## gas-phase reactant complex for MoOF4 + SiH3OSiOSiH3 → MoO(SiF(OSiH3)2)F3, singlet; second reactant: a molecular model of a twofold Si, which is a silylene; surface modeled: silica
PW6B95-D3(BJ)//ωB97X-D3(BJ) results
remark: not checked against measurements
H_rel (298 K, separated reactants as zero): -51.2 kJ mol⁻¹

## reactant complex of the gas-phase abstraction Ru(dmbd)(CO)3 + OH → Ru(CH3C(CH2)C(CH2)CH2)(CO)3 + H2O, doublet; dmbd: 2,3-dimethylbutadiene
ωB97M-V//ωB97X-D3(BJ) results
remark: not checked against measurements
H_rel (298 K, separated reactants as zero): -51.5 kJ mol⁻¹